We ran HSE on trigonal BaZnO2 (P3121) and found that its computed Eg is 3.97 eV.

We ran B1WC on rhombohedral Mg4Te5O3 (R3) and found that its computed Eg is 0.95 eV.

When trigonal SrNiSeO6 (P312) is calculated with B3PW91, the computed Eg is 3.32 eV.

When rhombohedral SrPdH2 (R-3m) (lattice parameters set to BaPdH2 values) is calculated with AM05, the computed Eg is 1.16 eV.

We ran HSE on LiHTe (P21/m) and found that its computed Eg is 2.03 eV.

When monoclinic GeSi5 (C2/m) (lattice parameters set to SnSi5 values) is calculated with revTPSS, the computed Eg is 0.63 eV.

We ran PBEsol0 on Ba2ZrPbO6 (Fm-3m) (+1% uniaxial strain along [111], other dimensions held) and found that its computed Eg is 4.42 eV.

When IrSbSe (Pmn21) is calculated with HSE, the computed Eg is 0.84 eV.